In-Ga-Zn oxide (amorphous, 1:4:1 metal atomic ratio), Ga atom (neighbours O at 1.87, 1.89 and 1.90 Å; nearest metal Ga at 3.06 Å; 1.75 Å from the defect) with the most spin in its sphere at an O vacancy (charge +1; the missing O was bonded to 1 In and 2 Ga; nearest metals Ga at 1.8 Å, Ga at 2.0 Å, In at 3.1 Å, Ga at 3.2 Å and Zn at 3.3 Å) by DFT (r2SCAN) (remark: not checked against measurements; a learned potential made the glass; this method's Ga and In couplings were 30 to 70% too small in two measured radicals; the isotropic part lacks core polarization; this form is never the stable one in HSE06) -> A_iso(⁶⁹Ga) 2760 MHz, ⁶⁹Ga principal hyperfine coupling (smallest in magnitude) 2688 MHz, principal value of A(⁶⁹Ga) with the second-largest magnitude 2691 MHz, largest-magnitude principal value of the ⁶⁹Ga hyperfine tensor 2899 MHz
In-Ga-O in the amorphous phase (In:Ga at. ratio 1:5), Ga atom (neighbours O at 1.83, 1.84, 1.85 and 1.85 Å; nearest metal Ga at 2.85 Å; 4.64 Å from the defect) at an O vacancy (charge +1; the missing O was bonded to 3 Ga; nearest metals Ga at 1.7 Å, Ga at 1.8 Å, Ga at 2.3 Å, Ga at 2.7 Å and Ga at 3.4 Å) by LAK on r2SCAN geometries (remark: not checked against measurements; a learned potential made the glass; the structure isn't a minimum in HSE06; the isotropic part lacks core polarization; this form is never the stable one in HSE06) -> A_iso(⁶⁹Ga) 47.0 MHz, ⁶⁹Ga principal hyperfine coupling (smallest in magnitude) 44.6 MHz, principal value of A(⁶⁹Ga) with the second-largest magnitude 44.7 MHz, largest-magnitude principal value of the ⁶⁹Ga hyperfine tensor 51.7 MHz
a-Ga2O3, Ga atom (neighbours O at 1.84, 1.85, 1.86 and 1.88 Å; nearest metal Ga at 3.10 Å; 4.0 Å from the defect) at an O vacancy (charge +1; the missing O was bonded to 3 Ga; nearest metals Ga at 1.7 Å, Ga at 1.9 Å, Ga at 2.0 Å, Ga at 3.1 Å and Ga at 3.4 Å) by HSE06 on r2SCAN geometries (remark: not checked against measurements; a learned potential made the glass; this method's Ga and In couplings were 30 to 70% too small in two measured radicals; the isotropic part lacks core polarization; this form is never the stable one in HSE06) -> A_iso(⁶⁹Ga) 108 MHz, ⁶⁹Ga principal hyperfine coupling (smallest in magnitude) 105 MHz, principal value of A(⁶⁹Ga) with the second-largest magnitude 105 MHz, largest-magnitude principal value of the ⁶⁹Ga hyperfine tensor 115 MHz
a-InGaZnO4, Ga atom (neighbours O at 1.81, 1.84, 1.85 and 1.90 Å; nearest metal Zn at 3.05 Å; 3.14 Å from the defect) at interstitial H (charge 0; as H on metal; nearest metals Zn at 1.7 Å, In at 2.2 Å, Ga at 2.7 Å, Ga at 3.1 Å and Ga at 3.2 Å) by LAK on r2SCAN geometries (remark: a learned potential made the glass; the structure isn't a minimum in HSE06; the isotropic part lacks core polarization; this form is never the stable one in HSE06) -> A_iso(⁶⁹Ga) -39.5 MHz, ⁶⁹Ga principal hyperfine coupling (smallest in magnitude) -37.8 MHz, principal value of A(⁶⁹Ga) with the second-largest magnitude -40.2 MHz, largest-magnitude principal value of the ⁶⁹Ga hyperfine tensor -40.6 MHz
Ga-Zn-O in the amorphous phase (Ga:Zn at. ratio 5:1), Ga atom (neighbours O at 1.81, 1.84, 1.85 and 1.91 Å; H at 2.04 Å; nearest metal Zn at 3.04 Å; 2.04 Å from the defect) at interstitial H (charge 0; as H on metal; nearest metals Ga at 2.0 Å, Ga at 2.1 Å, Ga at 2.3 Å, Ga at 2.5 Å and Ga at 3.0 Å) by DFT (r2SCAN) (remark: a learned potential made the glass; this method's Ga and In couplings were 30 to 70% too small in two measured radicals; the isotropic part lacks core polarization; this form is never the stable one in HSE06) -> A_iso(⁶⁹Ga) -129 MHz, ⁶⁹Ga principal hyperfine coupling (smallest in magnitude) -120 MHz, principal value of A(⁶⁹Ga) with the second-largest magnitude -133 MHz, largest-magnitude principal value of the ⁶⁹Ga hyperfine tensor -135 MHz
Ga-Zn-O in the amorphous phase (Ga:Zn at. ratio 1:1), Ga atom (neighbours O at 1.86, 1.91 and 2.07 Å; nearest metal Zn at 3.17 Å; 1.57 Å from the defect) with the most spin in its sphere at an O vacancy (charge +1; the missing O was bonded to 2 Ga and 1 Zn; nearest metals Ga at 1.6 Å, Zn at 2.6 Å, Ga at 2.7 Å, Ga at 3.1 Å and Zn at 3.2 Å) by DFT (r2SCAN) (remark: not checked against measurements; a learned potential made the glass; this method's Ga and In couplings were 30 to 70% too small in two measured radicals; the isotropic part lacks core polarization; this form is never the stable one in HSE06) -> A_iso(⁶⁹Ga) 4176 MHz, ⁶⁹Ga principal hyperfine coupling (smallest in magnitude) 4105 MHz, principal value of A(⁶⁹Ga) with the second-largest magnitude 4105 MHz, largest-magnitude principal value of the ⁶⁹Ga hyperfine tensor 4319 MHz
In-Ga-Zn oxide (amorphous, 1:3:2 metal atomic ratio), Ga atom (neighbours O at 1.82, 1.89, 1.89 and 1.91 Å; nearest metal Zn at 2.76 Å; 2.76 Å from the defect) at interstitial H (charge 0; as H on metal; nearest metals Zn at 1.7 Å, Ga at 2.8 Å, Ga at 2.8 Å, Zn at 3.0 Å and Zn at 3.1 Å) by DFT (r2SCAN) (remark: a learned potential made the glass; the structure isn't a minimum in HSE06; this method's Ga and In couplings were 30 to 70% too small in two measured radicals; the isotropic part lacks core polarization; this form is never the stable one in HSE06) -> A_iso(⁶⁹Ga) -17.9 MHz, ⁶⁹Ga principal hyperfine coupling (smallest in magnitude) -17.5 MHz, principal value of A(⁶⁹Ga) with the second-largest magnitude -17.9 MHz, largest-magnitude principal value of the ⁶⁹Ga hyperfine tensor -18.3 MHz
Ga-Zn-O in the amorphous phase (Ga:Zn at. ratio 2:1), Ga atom (neighbours O at 1.86, 1.86, 1.89 and 1.99 Å; nearest metal Ga at 3.05 Å; 3.23 Å from the defect) at an O vacancy (charge +1; the missing O was bonded to 3 Ga; nearest metals Ga at 1.6 Å, Ga at 1.9 Å, Ga at 2.1 Å, Zn at 3.2 Å and Ga at 3.2 Å) by HSE06 on r2SCAN geometries (remark: not checked against measurements; a learned potential made the glass; this method's Ga and In couplings were 30 to 70% too small in two measured radicals; the isotropic part lacks core polarization; this form is never the stable one in HSE06) -> A_iso(⁶⁹Ga) 56.5 MHz, ⁶⁹Ga principal hyperfine coupling (smallest in magnitude) 53.5 MHz, principal value of A(⁶⁹Ga) with the second-largest magnitude 54.1 MHz, largest-magnitude principal value of the ⁶⁹Ga hyperfine tensor 61.9 MHz